[transition-state theory on r2SCAN+rVV10 (no better than guessing on published processes)] clean Cu(111) compared with amorphous SiO₂ with an OH density of 4.1 nm⁻², initial uptake of bis(cyclopentadienyl)cobalt after the inhibitor aniline (100 Pa; a full layer wherever it stays), precursor supplied at 10 Pa (remark: this method missed its lab check on sticking probabilities; first steps on ideal surfaces, not a film's selectivity; one patch of a glass that a learned potential made; the slab has a lower form; this approach missed its lab check on selectivity; uptake on Cu(111) is rough): log10 of the uptake rate on Cu(111) over that on SiO2 (150 °C) = -28.6, log10 of the uptake rate on Cu(111) over that on SiO2 (250 °C) = -23.6, log10 of the uptake rate on Cu(111) over that on SiO2 (350 °C) = 1.2
[r2SCAN + T-matrix and Boltzmann transport] GaInZnO₄ (R3m), Fe interstitial (Feᵢ), ordered structure, charge state +3, 5 unpaired electrons, phonon-carrier scattering neglected, directionally averaged (remark: this method missed its lab check on dopants that give free carriers; the defect's scattering is probably a little low; leaves out scattering by the defect's spin or reorientation; the real, disordered material conducts heat much less well): threshold defect concentration (lowering the lattice thermal conductivity at 300 K by 10%) = 1.3e+19 cm⁻³, threshold defect concentration (lowering the lattice thermal conductivity at 300 K by 50%) = 3.2e+20 cm⁻³
[ωB97M-V//ωB97X-D3(BJ)] gas-phase negative ion formation via e⁻ + ZnCl₂(NH₃) → ZnCl(NH₃) + Cl⁻ (remark: not checked against measurements): thermochemical threshold energy at 0 K = 1.08 eV
[r2SCAN ΔSCF on r2SCAN+rVV10 geometries] clean m-HfO₂(1̄11), N atom (bonded to 2 C and Hf, and to Hf of the surface; one of 2 alike) of intact adsorbed Hf(NEtMe)4, coverage = 0.76/nm2 (remark: not checked against measurements): core-level N 1s binding-energy shift (relative to N bonded to 2 C and Hf in gaseous Hf(NEtMe)4) = 0.00 eV, initial-state part of the N 1s shift (relative to N bonded to 2 C and Hf in gaseous Hf(NEtMe)4) = 0.99 eV, final-state (screening) part of the N 1s shift (relative to N bonded to 2 C and Hf in gaseous Hf(NEtMe)4) = -0.99 eV
[r2SCAN ΔSCF on r2SCAN+rVV10 geometries] clean (0001) surface of ruthenium, Ru atom (in O3Ru; bonded to 3 O, and to 2 Ru of the surface) of the adsorbed product of the step RuO4 → RuO3* + O*, coverage = 0.99/nm2 (remark: not checked against measurements; the product may have lower forms; less sure for a transition metal in a compound): core-level Ru 3d5/2 binding-energy shift (relative to Ru bonded to 4 O in gaseous RuO4, after adding the adsorbate-free surface's work function) = -8.96 eV, initial-state part of the Ru 3d5/2 shift (relative to Ru bonded to 4 O in gaseous RuO4, after adding the adsorbate-free surface's work function) = -4.66 eV, final-state (screening) part of the Ru 3d5/2 shift (relative to Ru bonded to 4 O in gaseous RuO4, after adding the adsorbate-free surface's work function) = -4.30 eV
[r2SCAN ΔSCF] amorphous InGaZnO_x (In/Ga/Zn molar ratio 4/2/3), In atom (neighbours O at 2.07, 2.09, 2.16 and 2.39 Å; H at 1.82 Å; nearest metal Zn at 3.03 Å; 1.82 Å from the defect) at interstitial H (charge -1; as H on metal; nearest metals In at 1.8 Å, Ga at 2.3 Å, Ga at 2.7 Å, Zn at 2.8 Å and Zn at 3.0 Å) (remark: not checked against measurements; a learned potential made the glass; usually not the lowest form at this charge; without the cell's charged background, about 0.2 eV higher per unit of positive charge): core-level In 3d binding-energy shift (relative to its element's mean in the defect-free film) = -0.21 eV
[DFT-PBEsol] β-Si₃N₄(0001) (NH₂: 6.0 nm⁻², NH: 6.0 nm⁻²), band of the antisymmetric N-H stretch of weakly hydrogen-bonded NH2 bonded to Si (2 modes per cell) at the reacting site before the step N-H* + SiMe3Cl → N-SiMe2Cl* + CH4, supercell cross-section 1.5 nm² (remark: not checked against measurements; rough, from few k-points): infrared intensity (per cell, summed over both in-plane directions) = 73 km/mol
[RPBE//rev-vdW-DF2] reaction AlH(CH3)2* → Al(CH3)2* + H* on Al-terminated θ-CuAl2(001) precovered with 6.8 CH3 per nm², cell cross-section 1.46 nm^2 (remark: the surface itself rearranges; the layer rearranges into a higher form than its reference, and a lower one may exist; the barrier may be too high, as the path starts above the reactants' lowest state; the reactant is unbound in this method, so this means little): activation barrier from the adsorbed reactant = 0.70 eV
[rev-vdW-DF2] the reaction AlI* → Al* + I* on Al/Ir-terminated IrAl(110): Al-I distance in the transition state (breaking bond) = 2.78 Å, magnitude of the transition state's imaginary frequency (rigid slab) = 43 cm-1, net Bader charge on the adsorbate in the transition state = 0.90 e, zero-point correction to the forward barrier = -0.01 eV
[ωB97M-V//PBE0-D3(BJ)] the gas-phase reaction AlHMe2 + H2O → AlHMe(OH) + CH4 (remark: not checked against measurements): reaction enthalpy at 298 K = -143.6 kJ/mol, Gibbs energy of reaction at 298 K and 1 bar = -138 kJ/mol, Gibbs energy of reaction at 500 K and 1 bar = -135 kJ/mol, Gibbs energy of reaction at 700 K and 1 bar = -132 kJ/mol
[HSE06-D3//r2SCAN+rVV10] C2H4 adsorbed on dried amorphous SiO2, with strained, exposed Si and 1.4 free OH per nm², coverage 0.69 per nm², reacted: 1 of its C on 1 Si, 1 of its C on 1 O, inserted into a surface bond, and in the surface 1 Si-O bond opened (remark: the same calculation in r2SCAN+rVV10 missed its lab check; one small patch, and a learned potential made the glass; the surface is metastable, as it has a lower form; other products may be lower): reactive adsorption energy from the gas (negative if exothermic) = -1.81 eV
[r2SCAN-D4/SMD//B3LYP-D4] Ge-H cleavage in GeH(GeH₃)₂-H by F⁻ (Ge cluster model, aqueous), no further explicit waters, etchant at 1 mol/L, direct path with no adduct (remark: this method missed its lab check; the change with temperature is unreliable; rough, as its top isn't a saddle; with so few waters the separated reactants lie too high, so the etchant seems too reactive; ωB97M-V's barriers for Ge and SiGe are far above those from measured etch rates): log10 of the Eyring rate per bond in s⁻¹ (80 °C, 1 mol/L of etchant) = -4.1
[HISS] N-Ga3 dangling bond near the polar GaN/Si₃N₄ interfaces, 1.1 Å from the Si₃N₄/N-face GaN(0001̄) interface (interface 2), on the GaN side (remark: one site in one model; shallow levels aren't counted): stable charge with the Fermi level at the VBM of GaN = 0.00 e, stable charge with the Fermi level at the CBM of GaN = -1 e
[DFT (r2SCAN)] amorphous InGaZnO_x (In/Ga/Zn molar ratio 3/1/1), O atom (bonded to 3 In and 1 Ga; 3.03 Å from the defect) at interstitial H (charge -1; as H on metal; nearest metals In at 1.8 Å, Zn at 1.9 Å, Ga at 2.7 Å, In at 2.9 Å and In at 3.3 Å) (remark: such values missed their lab check; a learned potential made the glass; usually not the lowest form at this charge; the sign means little, as η is near 1): quadrupole coupling C_Q of ¹⁷O = -2.00 MHz, field-gradient asymmetry η = 0.99
[r2SCAN+rVV10] SiF₂(ads) on Si₀.₅Ge₀.₅(100)-(2×1)-H, with two H per dimer, one on each atom, molecular adsorption, coverage 0.82 nm⁻² (remark: one random arrangement of the alloy; at best metastable, as a reacted form is lower in r2SCAN+rVV10): shortest bond from adsorbate Si to surface H = 1.86 Å, largest change in Si-F bond length on adsorption = 0.028 Å
[HSE06 on r2SCAN geometries] amorphous In-Ga-Zn oxide (In:Ga:Zn = 4:1:1), Zn atom (bonded to 5 O; 2.70 Å from the defect) at an O vacancy (charge +2; the missing O was bonded to 3 In and 1 Zn; nearest metals In at 2.3 Å, In at 2.4 Å, In at 2.4 Å, Zn at 2.7 Å and Ga at 3.6 Å) (remark: such values missed their lab check; a learned potential made the glass; includes a lasting rearrangement of the glass): quadrupole coupling C_Q of ⁶⁷Zn = -27.3 MHz
[PBEsol on HSE06 geometries] 4H-SiC (P63mc), B on C's site next to interstitial F, 4H polytype, charge +1, spin 1/2, on the quasi-cubic site of C, about Cs symmetry, nucleus: F with 1 B at 1.43 Å and 1 Si at 1.68 Å, part of the defect, 1.43 Å from the atom with the most spin (remark: in a test radical the isotropic part was over 25% off the all-electron value): isotropic ¹⁹F hyperfine coupling a = 100 MHz, axial ¹⁹F hyperfine coupling b (A∥ = a + 2b) = 62.7 MHz
[rev-vdW-DF2] 3-layer stack of WSi2N4 in AbBcBbA CaAbAaC AbBcBbA stacking, stacking sequence read from the bottom up, capital letters denote anions (remark: not checked against measurements): mean electrostatic potential at layer 2's atoms minus layer 1's (from the bottom) = -132.0 mV, mean electrostatic potential at layer 3's atoms minus layer 2's (from the bottom) = 132.0 mV
[RPBE ΔSCF on r2SCAN+rVV10 geometries] Mo(110) with half a monolayer of O adsorbed at three-fold hollows in a (2×1) pattern, C atom (bonded to H, O and 2 C) of intact adsorbed iPrOH, coverage = 0.89/nm2: core-level C 1s binding energy (from the Fermi level, calibrated to one measured line) = 286.77 eV
[r2SCAN+rVV10//rev-vdW-DF2] SiHCl₃ on the (0001) surface of cobalt (remark: the same calculation in rev-vdW-DF2 missed its lab check; some starts fell apart, so it may be short-lived): adsorption energy (negative if bound) = -0.52 eV, formation energy (against HCl(g), SiH4(g) and H2(g)) = -3.06 eV
[RPBE] a single Cu adatom on Cu(111) under 3% of biaxial compression (remark: the same calculation in r2SCAN+rVV10 missed its lab check on metal adatoms): adsorption energy from the free atom (negative if bound) = -2.261 eV
[hybrid DFT (HSE06)] cubic BN, C substituting for N (CN), charge 0, spin 1/2, about C3v symmetry, nucleus: B with 3 N at 1.53 to 1.54 Å and 1 C at 1.74 Å, 1.74 Å from the atom with the most spin: quadrupole coupling eQVzz/h of ¹¹B = 1.26 MHz, field-gradient asymmetry η = 0.00, net spin on the atom (in its Voronoi cell) = 0.162 electrons, net s spin on the atom (in its PAW sphere) = 0.011 electrons, net p spin on the atom (in its PAW sphere) = 0.114 electrons
[PBE0-D3(BJ)] gas-phase reaction SiCl → Si + Cl: bond dissociation enthalpy at 298 K = 429.4 kJ/mol, reaction entropy at 298 K and 1 bar = 95 J/(mol K)
[LAK] interstitial fluorine in an amorphous HfO₂ stack between TiN(001) electrodes, enriched by 5.2 O per nm², 2.5 Å from the terminating plane of the electrode at interface 1, density per area 8.6×10¹³ cm⁻² (remark: one site in one model; includes a wider rearrangement of the stack; only its sign was checked against measurements): shift of the electron barrier (positive if the effective work function rises) = 0.03 eV
[ωB97M(2) with measured sublimation enthalpies] reaction Ir(C2H4)2Cp(g) + 41/4 O2(g) → Ir(s) + 9 CO2(g) + 4 H2(g) + 5/2 H2O(g) (remark: the same calculation in ωB97M-V missed its lab check): reaction enthalpy at 298 K = -43.82 eV
[ωB97M-V//ωB97X-D3(BJ)] gas-phase dissociation AsCl2(OtBu)⁻ → AsCl2 + OtBu⁻ (remark: not checked against measurements): dissociation energy at 0 K = 2.80 eV
[rev-vdW-DF2//r2SCAN+rVV10] mono-H-terminated Si(100)-(2×1) (one H bonded to each dimer atom) following adsorption of 5.1 HCl per nm², removal of one surface atom as SiCl4(g), 1.18 nm^2 surface supercell (remark: not checked against measurements; a rebuilt layer, which a real surface needn't reach; an upper bound): removal energy (at the easiest site found, with any ligands taken from the surface) = 2.34 eV
[detailed balance with unit sticking on optB88-vdW//rev-vdW-DF2] CH₃CHNCH₃* on Al/Rh-terminated RhAl(110) (remark: the same calculation in rev-vdW-DF2 missed its lab check on binding energies): log10 of the desorption rate constant in s⁻¹ (200 °C) = 6.8, log10 of the desorption rate constant in s⁻¹ (300 °C) = 8.8, log10 of the desorption rate constant in s⁻¹ (400 °C) = 10.1
[ωB97M-V/SMD//B3LYP-D4] cleavage of the Si–O bond by HF in water for the Si(OH)₂F-OSiH₃ cluster model of SiO₂, no further explicit waters, etchant at 1 mol/L, associative path (remark: this method missed its lab check; in ωB97M-V/SMD it lies below a neighboring minimum, so is no barrier from that side; the vibrations don't confirm a saddle): Gibbs energy of the third transition state relative to the separated reactants (Si-O breaks, 25 °C) = 20.9 kJ/mol
[DFT (r2SCAN)] Al2O3 (R-3c), corundum-type structure, in biaxial tension in (0001), equal strains in the plane, free along its normal: mean in-plane true stress (at 0.8% biaxial strain) = 4.71 GPa, mean in-plane true stress (at 2% biaxial strain) = 11.4 GPa, mean in-plane true stress (at 4% biaxial strain) = 21.3 GPa, mean in-plane true stress (at 6% biaxial strain) = 29.8 GPa, mean in-plane true stress (at 8% biaxial strain) = 37.1 GPa, mean in-plane true stress (at 10% biaxial strain) = 43.2 GPa
[ωB97M(2)//PBE0-D3(BJ)] gas-phase reaction [Y(NCO)3]2 → 2 Y(NCO)3 (remark: not checked against measurements; the dimer is a loose pair): dissociation enthalpy at 298 K = 243.0 kJ/mol
[B2GP-PLYP-D3(BJ)//ωB97X-D3(BJ)] gas-phase dissociative ionization e⁻ + ZrF(NMe2)2 → Zr(NMe2)2 + F⁺ + 2 e⁻ (remark: not checked against measurements; a ground state's spin is unsure): thermochemical threshold energy at 0 K = 24.35 eV